First-principles data

formula & case & functional & remark & ¹⁷O quadrupolar coupling constant C_Q [MHz] \\
\hline
InGaZnO$_4$ (amorphous, quench rate = 3 K/ps) & O atom (bonded to 1 In and 2 Ga; 2.50 Å from the defect) at an O vacancy holding two H (charge 0; as two H on metals; the missing O was bonded to 1 In, 1 Ga and 1 Zn; nearest metals Zn at 2.1 Å, In at 2.1 Å, Zn at 2.7 Å, Ga at 3.0 Å and Ga at 3.1 Å) & LAK on r²SCAN geometries & such values missed their lab check; a learned potential made the glass & 5.22 \\